Computed values

compound  case  functional  remark  harmonic vibrational wavenumber ν̃ [1/cm]
Ir(111), with a quarter layer of O in fcc hollows (2×2)  band of the C-H stretch of CH2 bonded to two C (the 2nd highest in wavenumber of 3 such; one mode per cell) at the reacting site after the step Ru(EtCp)2 → C14H17Ru* + H* (Ru(EtCp)2 dissociates at a C-H bond of an ethyl's CH3), 1.0 nm² cell  rev-vdW-DF2  such values missed their lab check in r2SCAN+rVV10; the product may have lower forms  2739